formula, symmetry, system, theory, remark, result, observed
RbInZr2O6, "I-42m, tetragonal", -, DFT-LDA, -, ΔH_f -2.91 eV atom⁻¹, -
Rb2PbO3, Cmc21, -2% biaxial strain in the (001) plane, HSE06@PBE, -, computed electronic band gap 2.70 eV, -
YTaO4, "P-4m2, tetragonal", -, r2SCAN meta-GGA, -, a 3.568 Å; unit cell dimension c 5.384 Å; calculated density 8.086 g/cm^3; mean nearest-neighbour distance 2.099 Å, YTaO4 (phase not stated): density 7.5 g/cm³ (Nb-activated phosphor)
Hf6TaB7, "C2/m, monoclinic", -, PET-OMat-S (machine-learned potential), without LO-TO splitting, top zone-centre optical mode 570 cm⁻¹, -